| crystal | system | functional | remark | Zn 2p core-level binding energy shift relative to the Zn average in the defect-free film [eV] |
|---|---|---|---|---|
| amorphous InGaZnO4 of low density (5.53 g/cm³) | Zn atom (neighbours O at 1.93, 1.96, 1.97 and 2.09 Å; nearest metal In at 3.00 Å; 2.29 Å from the defect) at interstitial H (charge +1; as a hydroxyl; nearest metals Zn at 2.3 Å, Ga at 2.4 Å, Zn at 2.8 Å, Zn at 2.9 Å and Zn at 3.1 Å) | LAK ΔSCF on r²SCAN geometries | not checked against measurements; a learned potential made the glass; without the cell's charged background, about 0.2 eV higher per unit of positive charge | 0.45 |